Formula	Space group	Case	Functional	Remark	Result
CrNb2Se4	C2/m	(100) surface, ending in half a plane of Cr over Se	DFT-r2SCAN	-	surface energy 0.72 J m-2
KCuO2	Cmcm	(110) surface, ending in K over 2 O	DFT-r2SCAN	-	surface energy 0.23 J m-2
NaDyNiWO6	P2_1	(001) facet, top layer half a layer of Na2O2, then 2 O	r²SCAN+U	4f levels left out	surface LUMO depth below the bulk conduction band minimum 0.23 eV; half the trace of the surface stress tensor (tensile positive) 1.5 N/m
double perovskite strontium yttrium tantalate	-	(10-1) facet, top layer O, then O and O, from the bulk band edges	DFT-r2SCAN	-	electron affinity 1.73 eV
rutile germania	-	Si on the Ge site adjacent to a Ge vacancy (Si_Ge–V_Ge)	DFT-r2SCAN	the host may rearrange around Si_Ge–v_Ge(0); Si_Ge–v_Ge can rearrange into a lower defect; v_Ge(0) can rearrange into a lower defect; the host may rearrange around v_Ge(0); v_Ge can rearrange into a lower defect	binding energy (> 0 is attractive) for Si_Ge (q = 0) + V_Ge (q = 0) → (Si_Ge–V_Ge) (q = 0) -0.09 eV
diamond cubic Si	Fd-3m	Al on Si's site next to interstitial Cr	DFT-HSE06	-	binding energy (> 0 is attractive) for Fermi energy at the valence band edge 0.90 eV; binding energy (> 0 is attractive) for Fermi energy at mid-gap 0.63 eV; binding energy (> 0 is attractive) for Fermi energy at the conduction band edge 0.63 eV; binding energy (> 0 is attractive) for neutral defects 1.77 eV
C7H7NO5U	P-1	(01-2) facet, top layer H (out of O2H3), then O2H2 (out of O2H3) and C	r²SCAN+rVV10	-	H surface-atom displacement along the outward normal, referenced to the slab center 0.01 Å
PaICl	C2/m	-	r²SCAN+rVV10	-	energy above the ground-state hull 72 meV atom⁻¹; cohesion energy 4.61 eV per atom; ρ_calc 7.45 g cm⁻³; ΔE_f with SOC -1.391 eV per atom